Calculated properties

a mean-field microkinetic model on optB88-vdW//rev-vdW-DF2 (worse than guessing on published processes) gives thermal (plasma-free) ALD of Mo on Mo(110), Mo(CH₂CHCHCH₂)₃ + CH₃OH chemistry (doses: 10 Pa for 2 s then 100 Pa for 10 s, with 5 s purges) (remark: this model missed its lab check; the precursor already loosens a ligand as it lands; the model has no sink for the precursor's carbon, so any that stays limits growth; no growth of Mo, with solid C favoured; that may be false, as this functional puts deposition too far uphill) a net areal density of Mo atoms added per cycle at 100 °C of 0.00 atoms/nm², a net areal density of Mo atoms added per cycle at 200 °C of 0.00 atoms/nm², a net areal density of Mo atoms added per cycle at 300 °C of 0.00 atoms/nm² and a net areal density of Mo atoms added per cycle at 400 °C of 0.00 atoms/nm².